| crystal | system | functional | remark | thermochemical reaction threshold ΔE(0 K) [eV] |
|---|---|---|---|---|
| gas-phase dissociative electron attachment e⁻ + WCp(CO)2(NO) → W(CO)2(NO)⁻ + Cp | - | B2GP-PLYP-D3(BJ)//ωB97X-D3(BJ) | not checked against measurements; a ground state's spin is unsure | 4.59 |
| HfFCl⁻ formation by electron attachment to gas-phase HfF₂Cl with loss of a neutral fluorine atom | - | CCSD(T)//ωB97X-D3(BJ) | not checked against measurements | 5.57 |
| the gas-phase dissociative electron attachment e⁻ + SO2Cl → SOCl + O⁻ | - | ωB97M-V//ωB97X-D3(BJ) | not checked against measurements | 2.10 |
| NbF₂⁻ formation by electron attachment to gas-phase NbF₂Cl with loss of a neutral chlorine atom | - | CCSD(T)//ωB97X-D3(BJ) | not checked against measurements | 3.23 |
| gas-phase dissociative ionization e⁻ + Ga(EtCp)Me → GaMe + EtCp⁺ + 2 e⁻ | - | B2GP-PLYP-D3(BJ)//ωB97X-D3(BJ) | not checked against measurements; a ground state's spin is unsure | 9.11 |
| dissociative electron capture by gaseous BCl₃(PH₃) to form the BCl₃⁻ anion and neutral PH₃ | - | ωB97M-V//ωB97X-D3(BJ) | not checked against measurements | -0.24 |
| the gas-phase ion-pair formation e⁻ + HMe-amd → CH3NC(CH3)NH⁺ (rearranged) + CH3⁻ + e⁻ | parent molecule: N,N'-dimethylacetamidine | CCSD(T)//ωB97X-D3(BJ) | not checked against measurements | 9.61 |
| dissociative electron capture by gaseous PH(NH₂) to form the PH⁻ anion and neutral NH₂ | - | CCSD(T)//ωB97X-D3(BJ) | not checked against measurements; a structure keeps a stray imaginary mode | 2.26 |